DFT results

compound, case, theory, remark, O K-edge absorption threshold (taken at a cross-section of 0.25 Mb) [eV], O K-edge XAS centroid (528–548 eV) [eV], O K-edge NEXAFS peak position (1st of 3) [eV], hν at the 2nd of 3 O K-edge absorption maxima [eV], O K-edge XAS peak energy E_peak (3rd of 3) [eV]
InGaZnO4 (amorphous), "O atom (of a hydroxyl; neighbours Zn at 1.94 Å (which has 4 O), In at 2.09 Å (5 O); H at 0.972 Å; 0.97 Å from the defect) at interstitial H (charge +1; as a hydroxyl; nearest metals In at 2.6 Å, Ga at 2.7 Å, Zn at 2.7 Å, Zn at 2.8 Å and Ga at 3.0 Å), broadened by 1 eV, energy scale aligned to the experimental peak of ZnO", r2SCAN with half a core hole, such values missed their lab check; a learned potential made the glass, 533.16, 540.15, 535.8, 538.0, 541.2